Calculated properties

Formula  Symmetry  Case  Method  Remark  Principal ²⁹Si hyperfine value (smallest in size) [MHz]  Principal ²⁹Si hyperfine value (middle in size) [MHz]  Principal ²⁹Si hyperfine value (largest in size) [MHz]
3C-SiC  F-43m  Ni on Si's site, 3C polytype, charge 0, spin 1, about Cs symmetry, nucleus: Si with 4 C at 1.88 to 1.90 Å, 3.1 Å from the atom with the most spin, mean of 2 alike  HSE06  the isotropic part lacks core polarization  -7.44  -8.06  -9.33
diamond cubic silicon  -  complex formed by N in an interstitial position and a substitutional S atom, charge 0, spin 1/2, about Cs symmetry, nucleus: Si with 1 N at 1.77 Å and 3 Si at 2.24 to 2.34 Å, 4.38 Å from the atom with the most spin  HSE06  the cell is far too small for this state; the isotropic part lacks core polarization  -45.7  -45.8  -48.8